Computed values

When H2O2 oxidation of the Ge–Ge linkage of Ge(OH)F2-GeH3 (a molecular model of germanium) in water (3 further explicit waters, etchant at 1 mol/L, an alternative to the lowest path found, multistep oxidation) is calculated with r2SCAN-D4/SMD//B3LYP-D4 (remark: this method missed its lab check; ωB97M-V's barriers for Ge and SiGe are far above those from measured etch rates), the Gibbs energy of activation at 25 °C taken as the largest increase from the reactants or any preceding minimum is 59.1 kJ/mol.
We ran ωB97M-V/C-PCM//B3LYP-D4 on the H2O2/NH3(aq) oxidation of SiF3-H (Si-H bond) (3 further explicit waters, etchant at 1 mol/L, its parts already together, an alternative to the lowest path found, multistep oxidation) (remark: this method missed its lab check; rough, as a constrained structure stands in for a saddle; probably too high, as this functional overestimates saddles with a long O-O bond) and found that its Gibbs energy of activation at 25 °C taken as the largest increase from the reactants or any preceding minimum is 88.8 kJ/mol.